First-principles data

With PBE+U, we obtain for Y3VO7 (#20) a magnetic moment of 0.00 Bohr magnetons per atom.
With DFT (LDA), we obtain for Mg2FeClBr5 (#156) a magnetic moment of 0.44 Bohr magnetons per atom.
With DFT-PBEsol, we obtain for Zr2FePt3 (#166) (+3.6% shear strain between [0001] and [1-100]) a magnetic moment of 0.30 Bohr magnetons per atom.
Calculations on Fe3PtNi4 (#123) with DFT-PBEsol yield a magnetic moment of 1.41 Bohr magnetons per atom.
Calculations on BaMnSb2 (I4/mmm) with PBE0 yield a magnetic moment of 0.00 Bohr magnetons per atom.
With DFT-PBE, we obtain for NbFe6Ge6 (P6/mmm) (+4.5% shear strain between [1-100] and [0001]) a magnetic moment of 0.90 Bohr magnetons per atom.
With optB88-vdW, we obtain for SrFe2HfO6 (#146) a magnetic moment of 0.00 Bohr magnetons per atom.
With DFT-PBE, we obtain for Pd14Ni6Bi6Sb (#148) a magnetic moment of 0.00 Bohr magnetons per atom.
With DFT-PBE, we obtain for CoNi2Cu (#160) (+2.4% uniaxial strain along [11-20], other dimensions held) a magnetic moment of 0.69 Bohr magnetons per atom.
Calculations on LiNd2AgP4 (#115) (on the lattice of LiNd2AgAs4) with DFT-PBE yield a magnetic moment of 0.75 Bohr magnetons per atom.
Calculations on CrMnPSb (#156) with DFT-PBEsol yield a magnetic moment of 1.11 Bohr magnetons per atom.
With PBE+U, we obtain for Gd2Rh2CdSn3 (#63) a magnetic moment of 0.00 Bohr magnetons per atom.
Calculations on Na14MnFeO9 (#143) with PBE+U yield a magnetic moment of 0.01 Bohr magnetons per atom.
Calculations on VNi3N (Pm-3m) with DFT-PBE (remark: doubtful) yield a magnetic moment of 0.54 Bohr magnetons per atom.
Calculations on YScFe4 (#216) (-1.5% biaxial strain in the (001) plane, other dimensions held) with DFT-PBEsol yield a magnetic moment of 0.86 Bohr magnetons per atom.
Calculations on Ti2Ag (#194) with DFT (LDA) yield a magnetic moment of 0.00 Bohr magnetons per atom.
With DFT (LDA), we obtain for SrPbRu2O6 (#123) a magnetic moment of 0.12 Bohr magnetons per atom.
Calculations on K2MnS2 (#72) with PBE0 (remark: not the ground state) yield a magnetic moment of 1.00 Bohr magnetons per atom.
Calculations on Co5Pd (#38) with DFT-PBEsol yield a magnetic moment of 1.45 Bohr magnetons per atom.
With DFT-r2SCAN, we obtain for Sr2TiFeO6 (#225) (on the lattice of Sr2HfFeO6) (remark: doubtful) a magnetic moment of 0.40 Bohr magnetons per atom.
With DFT (LDA), we obtain for CoNi (#221) a magnetic moment of 1.11 Bohr magnetons per atom. In the lab, Co0.5Ni0.5 (alloy, fcc, Fm-3m) shows a saturation moment per atom of 1.173 μB (298 K).
With PBE+U, we obtain for La2TiMnO7 (Cmc21) a magnetic moment of 0.27 Bohr magnetons per atom.
Calculations on RbScMnF6 (Imma) with PBE+U yield a magnetic moment of 0.00 Bohr magnetons per atom.
Calculations on PdMnSbBi (P3m1) (+1.5% biaxial strain in the (0001) plane) with DFT-PBEsol yield a magnetic moment of 0.00 Bohr magnetons per atom.